Simulation summary

Calculations on BaAg2Zn3 (space group C2/m, #12) with DFT-r2SCAN yield a unscreened plasma energy of free electrons of 4.24 eV, a least unscreened plasma energy over polarisations of 2.20 eV, a lowest plasmon of 8.23 eV, a plasmonic quality −ε1/ε2 at 633 nm of 0.92, a sunlight absorbed by an opaque piece of 29 % and a daylight through a 10 nm film of 34 %. Calculations on La2Pd6AsP (space group Pmmn, #59) with DFT-r2SCAN yield a unscreened plasma energy of free electrons of 3.17 eV, a least unscreened plasma energy over polarisations of 3.08 eV, a lowest plasmon of 11.17 eV, a plasmonic quality −ε1/ε2 at 633 nm of 0.02, a sunlight absorbed by an opaque piece of 47 % and a daylight through a 10 nm film of 32 %. Calculations on BaRhZn2 (space group R-3m, #166) with DFT-r2SCAN yield a unscreened plasma energy of free electrons of 4.17 eV, a least unscreened plasma energy over polarisations of 2.10 eV, a lowest plasmon of 9.62 eV, a plasmonic quality −ε1/ε2 at 633 nm of 0.42, a sunlight absorbed by an opaque piece of 41 % and a daylight through a 10 nm film of 33 %. With DFT-r2SCAN, we obtain for C14 Laves phase UNi2 a unscreened plasma energy of free electrons of 1.42 eV, a lowest plasmon of 15.25 eV, a plasmonic quality −ε1/ε2 at 633 nm of 0.03, a sunlight absorbed by an opaque piece of 35 %, a daylight through a 10 nm film of 13 % and a mean interband ε2 from 800 to 2500 nm of 67. Calculations on LaMgAg2 (space group Fm-3m) with DFT-r2SCAN yield a unscreened plasma energy of free electrons of 4.79 eV, a lowest plasmon of 10.81 eV, a plasmonic quality −ε1/ε2 at 633 nm of 0.55, a sunlight absorbed by an opaque piece of 39 %, a daylight through a 10 nm film of 37 % and a mean interband ε2 from 800 to 2500 nm of 24. With r2SCAN+rVV10, we obtain for La6Se5 (space group C2/m) a unscreened plasma energy of free electrons of 2.68 eV, a least unscreened plasma energy over polarisations of 2.26 eV, a lowest plasmon of 11.57 eV, a plasmonic quality −ε1/ε2 at 633 nm of 0.47, a sunlight absorbed by an opaque piece of 47 % and a daylight through a 10 nm film of 62 %. With DFT-r2SCAN, we obtain for Y2Pt5Cu2Ga (space group P4/mbm, #127) a unscreened plasma energy of free electrons of 3.19 eV, a least unscreened plasma energy over polarisations of 2.28 eV, a lowest plasmon of 13.01 eV, a plasmonic quality −ε1/ε2 at 633 nm of 0.08, a sunlight absorbed by an opaque piece of 38 % and a daylight through a 10 nm film of 20 %. Calculations on SrLaIn2 (space group P21/m, #11) with DFT-r2SCAN yield a unscreened plasma energy of free electrons of 1.99 eV, a least unscreened plasma energy over polarisations of 1.12 eV, a lowest plasmon of 10.94 eV, a sunlight absorbed by an opaque piece of 50 %, a daylight through a 10 nm film of 31 % and a width of hyperbolic range of 0.00 eV.